Calculated properties

According to DFT (r2SCAN), ScCuAgAl₃ (P6₃/mmc) (remark: doubtful: the cell and its end members may not have kept one structure) has a mixing energy relative to ScCu₂Al₃ and ScAg₂Al₃ in the P6/mmm structure of 23.12 meV/atom.